DFT results

Within DD-PBE0 on HSE06 geometries, the Zr_Hf-Ti_Hf associate in ferroelectric orthorhombic hafnium(IV) oxide (charge -1, spin 1/2, about C1 symmetry, nucleus: O with 3 Hf at 2.09 to 2.20 Å and 1 Ti at 2.18 Å, 2.18 Å from the atom with the most spin) (remark: the electron may be partly the host's own) is found to have an isotropic ¹⁷O hyperfine coupling a of 1.76 MHz, an axial ¹⁷O hyperfine coupling b (A∥ = a + 2b) of -2.09 MHz, a quadrupole coupling eQVzz/h of ¹⁷O of -1.54 MHz and a net spin on the atom (in its Voronoi cell) of 0.013 electrons.

Within PBEsol on HSE06 geometries, C on Al's site next to F on O's site in alpha-Al2O3 (R-3c) (charge +3, spin 1/2, about C1 symmetry, nucleus: O with 3 Al at 1.80 to 1.85 Å, 2.65 Å from the atom with the most spin) is found to have an isotropic ¹⁷O hyperfine coupling a of -6.75 MHz, an axial ¹⁷O hyperfine coupling b (A∥ = a + 2b) of -11.5 MHz, a quadrupole coupling eQVzz/h of ¹⁷O of 3.27 MHz and a net spin on the atom (in its Voronoi cell) of 0.072 electrons.

Within r2SCAN on HSE06 geometries, the Y_Zr-C_O associate in monoclinic zirconium(IV) oxide (P2_1/c, #14) (charge +2, spin 1/2, on the O site with 3 Zr at a mean 2.09 Å, about C1 symmetry, nucleus: O with 1 C at 1.40 Å and 3 Zr at 2.24 to 2.57 Å, 1.4 Å from the atom with the most spin) (remark: in a test radical the isotropic part was over 25% off the all-electron value) is found to have an isotropic ¹⁷O hyperfine coupling a of -17.3 MHz and an axial ¹⁷O hyperfine coupling b (A∥ = a + 2b) of -12.9 MHz.

The La_Hf-F_O associate in ordered Hf0.5Zr0.5O2 (Pc, #7) (polar orthorhombic phase, Hf and Zr in alternate (001) planes, charge +1, spin 1/2, on the O site with 1 Hf and 2 Zr at a mean 2.11 Å, about C1 symmetry, nucleus: O with 2 Hf at 2.03 to 2.15 Å and 1 Zr at 2.16 Å, 4.55 Å from the atom with the most spin) was studied in HSE06 (remark: a lower, rearranged state exists), where its isotropic ¹⁷O hyperfine coupling a equals -3.29 MHz, its axial ¹⁷O hyperfine coupling b (A∥ = a + 2b) equals -3.65 MHz, its quadrupole coupling eQVzz/h of ¹⁷O equals 1.42 MHz, its field-gradient asymmetry η equals 0.66, its net spin on the atom (in its Voronoi cell) equals 0.020 electrons and its net s spin on the atom (in its PAW sphere) equals 0.001 electrons.